Ge:Al (Fd-3m, 3.12 at.% substitutional, N_Al = 1.4×10²¹ cm⁻³), non-SOC calculation, ordered array of neutral impurities, host at its undoped r2SCAN lattice constants, conduction band edge defined at L by TASK on r2SCAN geometries (remark: not checked against measurements) => number of free holes per dopant 1
InGaZnO₄ with an amorphous structure, Zn atom (neighbours O at 1.89, 1.93 and 1.99 Å; nearest metal Ga at 2.91 Å; 2.24 Å from the defect) at an O vacancy (charge +1; the missing O was bonded to 2 In, 1 Ga and 1 Zn; nearest metals In at 2.0 Å, Zn at 2.2 Å, Ga at 2.3 Å, In at 2.8 Å and Zn at 3.2 Å) by r²SCAN (remark: a learned potential made the glass; it may ionize in a larger cell; this form is never the stable one in HSE06) => net s spin on the atom (in its PAW sphere) 0.014 electrons, net p spin on the atom (in its PAW sphere) 0.019 electrons, net d spin on the atom (in its PAW sphere) 0.011 electrons
bare Mo(110), reaction MoCl5 → MoCl4* + Cl* at a full inhibitor layer of thiophene (bound by thiophene → C4H4S*; 2.6 per nm²), less one molecule per cell,, 1.54 nm² cell, gas at 10 Pa by transition-state theory on optB88-vdW//r2SCAN+rVV10 (remark: not checked against measurements; an upper limit; with estimated vibrations) => log10 of the net rate per site in s⁻¹, ignoring competing reactions (250 °C) 4.1, log10 of the net rate per site in s⁻¹, ignoring competing reactions (400 °C) 4.1, log10 of the net rate per site in s⁻¹, ignoring competing reactions (550 °C) 4.0
beta-silicon nitride, silicon on the nitrogen site neighboring a hydrogen interstitial (Si_N–Hᵢ), charge -1, spin 1/2, on the N site with 3 Si at a mean 1.74 Å, about C1 symmetry, nucleus: Si with 3 N at 1.77 to 1.78 Å and 1 Si at 2.22 Å, 2.22 Å from the atom with the most spin by PBEsol on HSE06 geometries (remark: this charge is never the stable one) => net spin on the atom (in its Voronoi cell) 0.190 electrons
Zr₂Cd in I4/mmm, No. 139, after r2SCAN structural relaxation by HSE06 => ballistic conductance per area (across the (001) plane) 0.386 ×10¹⁵ S/m², ballistic conductance per area (across the (100) plane) 0.505 ×10¹⁵ S/m², ballistic conductance per area (across the (110) plane) 0.560 ×10¹⁵ S/m², ballistic conductance per area (across the (101) plane) 0.505 ×10¹⁵ S/m², ballistic conductance per area (across the (111) plane) 0.560 ×10¹⁵ S/m²
P-4m2 phase of Si₃Ge in which arsenic substitutes for 12.5% of the germanium atoms (1.5×10²¹ dopants per cm³), neutral dopants arranged periodically in an ordered alloy, fixed undoped r2SCAN cell, without spin-orbit interaction by HSE06 on r2SCAN geometries (remark: not checked against measurements) => dopant scattering potential for electrons (rms matrix element times cell volume, between states 1.14 Å⁻¹ apart and 0.20 eV from the band edge) 67 eV Å³
vacuum-separated Hf₀.₅Zr₀.₅O₂ (100) slab containing 6 cation layers and constructed from the monoclinic structure (space group P21/c), Hf/Zr alternating plane by plane, coverage of 2 added O (as peroxide) per 27 Å² on each face by r2SCAN+rVV10 (remark: not checked against measurements) => surface energy (mean of both faces, relative to the crystal and free O2 at 0 K) 2.29 J/m2, energy relative to the bulk monoclinic (P21/c) phase and free O2 at 0 K 654.9 meV per cation, energy change from the bare film (per O added as a peroxide, taking up O2, negative if favorable) 0.197 eV, magnitude of the difference between its faces' vacuum levels 0.01 eV, change in ionisation energy from the bare film (from the bulk band edge, mean of both faces) 1.38 eV
the reaction CoCp(CO)2* → CoCp(CO)* + CO* on Co/Si-terminated CoSi(100) by harmonic transition-state theory on r2SCAN+rVV10//rev-vdW-DF2 (remark: the same calculation in rev-vdW-DF2 missed its lab check on barriers; the slab's lower magnetic state isn't used) => log10 of the forward rate constant in s⁻¹ (200 °C) 9.7, log10 of the forward rate constant in s⁻¹ (300 °C) 10.2, log10 of the forward rate constant in s⁻¹ (400 °C) 10.6, log10 of the backward rate constant in s⁻¹ (300 °C, per site at unit coverages) -2.5, log10 of the reaction probability per collision from the gas (300 °C) 0.0
NH₂⁻ formation via the gas-phase ion-pair process B(NH₂) + e → NH₂⁻ + B⁺ + e by ωB97M-V//ωB97X-D3(BJ) (remark: not checked against measurements) => thermochemical threshold energy at 0 K 13.28 eV
m-hafnium oxide, substitutional sulfur impurity at the oxygen site neighboring an oxygen interstitial (S_O–Oᵢ), charge -2, on the O site with 3 Hf at 2.04 to 2.14 Å, atom: O with 3 Hf at 2.10 to 2.18 Å, 4 O at 2.35 to 2.62 Å and 1 S at 2.70 Å, part of the defect by PBEsol ΔSCF on r2SCAN geometries (remark: such values missed their lab check) => core-level O 1s binding-energy shift (relative to the mean over O's sites in the perfect crystal) -1.38 eV
decomposition SiClN(CH₃)₂* → SiN(CH₃)₂* + Cl* over Si-terminated IrSi(011), indexed with b < a < c by harmonic transition-state theory on RPBE//rev-vdW-DF2 => log10 of the forward rate constant in s⁻¹ (200 °C) 3.5, log10 of the forward rate constant in s⁻¹ (300 °C) 5.1, log10 of the forward rate constant in s⁻¹ (400 °C) 6.2, log10 of the backward rate constant in s⁻¹ (300 °C, per site at unit coverages) 7.5
the transition state of the gas-phase reaction MoOCl4 + C6H5OH → Mo(OC6H5)(OH)Cl4, singlet path; second reactant: a molecular model of a phenolic hydroxyl; surface modeled: an oxidised carbon mask, or a resist by ωB97X-D3(BJ) => magnitude of the imaginary frequency 1219 cm-1, total Hirshfeld charge on the first reactant's atoms -0.03 e
bare Ru(0001), reaction HfCp(NMe2)3 → C11H22HfN3* + H* (by C-H scission; HfCp(NMe2)3 = (cyclopentadienyl)tris(dimethylamido)hafnium) at a full inhibitor layer of 1,2,4-triazole (bound by triazole → C2H3N3*; 3.8 per nm²), 1.57 nm² cell by r2SCAN+rVV10 (remark: not checked against measurements) => transition-state energy (relative to the separated reactants) 0.12 eV, activation barrier (from the adsorbed state) 1.10 eV, shift of the transition-state energy by the inhibitor (inhibited less uninhibited surface, each at its best site) 3.18 eV, reaction energy (from the separated reactants to the adsorbed products) -0.10 eV
hcp rhenium by PBEsol (remark: not checked against measurements; the lattice has imaginary phonons at 295 K in one or more functionals) => product ρλ of resistivity and mean free path (constant mean free path, along a) 6.85 ×10⁻¹⁶ Ω m², product ρλ of resistivity and mean free path (constant mean free path, along c) 4.47 ×10⁻¹⁶ Ω m², product ρλ of resistivity and mean free path (constant mean free path, averaged over directions) 5.82 ×10⁻¹⁶ Ω m²
gas-phase reaction SiF3(OtBu) → SiF3(OH) + Me2C=CH2 by PBE0-D3(BJ) (remark: not checked against measurements) => reaction enthalpy at 298 K 69.8 kJ/mol, reaction entropy at 298 K and 1 bar 181 J/(mol K)
the reaction Ta(NH)Cl2* → TaCl2* + NH* on N-terminated ε-TaN(10-11) by RPBE//rev-vdW-DF2 (remark: the saddle has no imaginary mode on a rigid slab; the barrier may be far too high, as the path may not begin at the reactant's lowest pose) => activation barrier from the adsorbed reactant 0.96 eV
melt-quenched TiN thin film on CsCl-type RuSi(110), layer atom density 44 per nm², sample mean (N = 2), simulation cell area 96 Å² by r²SCAN (remark: not checked against measurements; a learned potential made the layer; so thin a layer can crystallize, which makes the result depend on the cell; a wider cell would probably scatter more) => fraction of reflected electrons that keep their in-plane wavevector 0.76, fraction of electrons reflected into another band 0.25
free-standing wurtzite (P6_3mc) AlN(0001) slab with 4 cation layers, bare, faces named by its polarization as cut by r2SCAN+rVV10 (remark: not checked against measurements; the film left that phase as it relaxed, and what it became depends on the search) => mean bond length of N bound to 3 cations (at the polarization's negative face) 1.79 Å, mean Bader charge of N bound to 3 cations (at the polarization's negative face) -2.40 e
SrPtIn2 in Cmcm, r2SCAN structure, axes a < c < b by LAK => ballistic conductance per area (across the (001) plane) 0.473 ×10¹⁵ S/m², ballistic conductance per area (across the (100) plane) 0.409 ×10¹⁵ S/m², ballistic conductance per area (across the (010) plane) 0.293 ×10¹⁵ S/m², ballistic conductance per area (across the (110) plane) 0.393 ×10¹⁵ S/m², ballistic conductance per area (across the (101) plane) 0.414 ×10¹⁵ S/m², ballistic conductance per area (across the (011) plane) 0.441 ×10¹⁵ S/m²
gas-phase reaction As(OH)2 → As(OH) + OH by a collision-limit estimate on r2SCAN-D4//PBE0-D3(BJ) (remark: not checked against measurements) => log10 of an upper bound on the high-pressure rate constant in s⁻¹ (200 °C) -20.9, log10 of an upper bound on the high-pressure rate constant in s⁻¹ (300 °C) -14.4, log10 of an upper bound on the high-pressure rate constant in s⁻¹ (400 °C) -9.8
NbN (niobium nitride) in P6̄m2, No. 187, vacancy-mediated migration of molybdenum, on the Nb sublattice, in a pair with one Nb vacancy by RPBE on r2SCAN geometries (remark: not checked against measurements) => solute-vacancy binding energy (positive if they attract) 0.09 eV
gas-phase dissociation Co(acac)3⁺ → Co(acac)2 + acac⁺ (rearranged), acac: acetylacetonato by ωB97M-V//ωB97X-D3(BJ) (remark: not checked against measurements) => dissociation energy at 0 K 2.58 eV
m-ZrO₂(1̄11) surface hydroxylated with 4.5 bridge-bonded OH per nm², reaction O-H* + ZrCp(NMe2)3 → O-Zr(NMe2)3* + CpH (first ligand exchange), 1.33 nm² surface cell by RPBE//r2SCAN+rVV10 (remark: not checked against measurements) => reaction energy (from the separated reactants to the separated products) -0.39 eV, reaction energy (from the separated reactants to the adsorbed products, before desorption) 0.09 eV, desorption energy of the gaseous product -0.48 eV
beta-gallium oxide, nitrogen interstitial (Nᵢ), charge 0, spin 1/2, about C1 symmetry, nucleus: O with 1 N at 1.32 Å and 1 Ga at 1.90 Å, 1.32 Å from the atom with the most spin by HSE06 => principal ¹⁷O hyperfine value (smallest in size) 16.7 MHz, principal ¹⁷O hyperfine value (middle in size) 19.2 MHz, principal ¹⁷O hyperfine value (largest in size) -119 MHz, core-polarization part of the isotropic ¹⁷O hyperfine coupling 36.2 MHz
the gas-phase dissociative ionization e⁻ + WCl5(C2H4) → WCl4(C2H4) + Cl⁺ + 2 e⁻ by PBE0-D3(BJ)//ωB97X-D3(BJ) (remark: not checked against measurements; a ground state's spin is unsure) => thermochemical threshold energy at 0 K 15.46 eV
free-standing fluorite (Fm-3m) CeO₂(110) slab with 4 cation layers, pristine surface by r2SCAN+rVV10 (remark: not checked against measurements) => spacing between cation layers 1 and 2 (counted from the surface, mean of both faces) 1.600 Å, spacing between cation layers 2 and 3 (counted from the surface, mean of both faces) 2.180 Å
gas-phase dissociative electron attachment e⁻ + NiF(acac) → Ni(acac) + F⁻, acac: acetylacetonato by PBE0-D3(BJ)//ωB97X-D3(BJ) (remark: not checked against measurements) => thermochemical threshold energy at 0 K 1.38 eV
amorphous In-Zn oxide (In:Zn = 1:2), In atom (neighbours O at 2.07, 2.12, 2.17 and 2.17 Å; nearest metal Zn at 3.09 Å; 1.96 Å from the defect) at an O vacancy (charge +1; the missing O was bonded to 4 In; nearest metals In at 1.9 Å, In at 2.0 Å, In at 2.5 Å, Zn at 2.9 Å and In at 3.0 Å) by r²SCAN (remark: not checked against measurements; a learned potential made the glass; it may ionize in a larger cell; this method's Ga and In couplings were 30 to 70% too small in two measured radicals; the isotropic part lacks core polarization; this form is never the stable one in HSE06) => isotropic ¹¹⁵In hyperfine coupling 704 MHz, principal ¹¹⁵In hyperfine value (smallest in size) 676 MHz, principal ¹¹⁵In hyperfine value (middle in size) 682 MHz, principal ¹¹⁵In hyperfine value (largest in size) 753 MHz
reaction intermediate of RhCl(CO)₂ + AlH₃ → RhH(CO)₂ + AlH₂Cl (ligand exchange, gas phase), singlet state, old and new bonds both present by r2SCAN-D4//ωB97X-D3(BJ) (remark: not checked against measurements) => enthalpy at 298 K relative to the separated reactants -239.4 kJ/mol
rock salt-type GaN:In (4.17% of cations), no applied stress, one SQS realization with cell contents Ga₄₆In₂N₄₈ by LDA (remark: the same calculation in r2SCAN+rVV10 missed its lab check) => energy relative to the wurtzite phase 867.7 meV per formula unit
reaction AlH₂(NiPr₂)(g) → AlH(NiPr₂)(g) + H(g) by PBE0-D3(BJ)//ωB97X-D3(BJ) (remark: not checked against measurements) => bond dissociation energy at 0 K 3.41 eV
bare RuAl(110), surface Ru atom (bonded to 6 Al and 4 Ru, and to Cl of the adsorbate; 0.1 Å above the adsorbate-free surface's top heavy atom) beside intact adsorbed SiMe3Cl, coverage 1.00 per nm² by r2SCAN ΔSCF on r2SCAN+rVV10 geometries (remark: its lab check passed, but had no case like this; at best metastable, as a reacted form is lower) => core-level Ru 3d5/2 binding-energy shift (relative to the substrate's own line) 0.05 eV, initial-state part of the Ru 3d5/2 shift (relative to the substrate's own line) 0.17 eV, final-state (screening) part of the Ru 3d5/2 shift (relative to the substrate's own line) -0.12 eV